Computed values

Compound, Space group, System, Theory, Remark, Result
bromellite (BeO), -, "lithium dopant on a beryllium site complexed with hydrogen at an interstitial site (Li_Be–H_i), charge 0, atom: Be with 4 O at 1.62 to 1.72 Å and 1 Li at 2.16 Å, 2.2 Å from the defect", r2SCAN ΔSCF, "such values missed their lab check, which had only other elements", binding-energy shift of the Be 1s photoemission peak from its position in the defect-free material -0.11 eV
β-Ga2O3, C2/m, "beryllium dopant on a gallium site complexed with a sulfur dopant on an oxygen site (Be_Ga–S_O), charge -1, on the Ga site with 4 O at 1.84 to 1.87 Å and the O site with 3 Ga at 1.84 to 1.94 Å, atom: Be with 3 O at 1.62 to 1.68 Å and 1 S at 2.13 Å, part of the defect", r2SCAN ΔSCF, "such values missed their lab check, which had only other elements", ΔEB(Be 1s) relative to Be_Ga (q = -1) -0.23 eV